When beta-GaN (under uniaxial strain of +3% in the [111] direction, other dimensions fixed) is calculated with LDA (remark: doubtful), the mean electronic relative permittivity is 6.454. Experimentally, unstrained GaN (zinc blende, F-43m) has an electronic permittivity of 5.35 (single crystal, 300 K).